Simulation summary

## trigonal ScInBN3 in P3m1
PET-MAD-S 1.6 (machine-learned potential) results
frequency of the lowest Γ-point optical mode (negative values denote imaginary frequencies): -578.6 cm⁻¹

## rhombohedral Hf2Zr2C3N in R3m
MACE-MPA-0 (machine-learned potential) results
frequency of the lowest Γ-point optical mode (negative values denote imaginary frequencies): 92.73 cm⁻¹

## Ba2ScTaO6 in Pmm2
MACE-MPA-0 (machine-learned potential) results
frequency of the lowest Γ-point optical mode (negative values denote imaginary frequencies): -90.90 cm⁻¹

## C15 ZrW2, ε_biax = -3.6% in the (001) plane
PW91 results
frequency of the lowest Γ-point optical mode (negative values denote imaginary frequencies): 131.2 cm⁻¹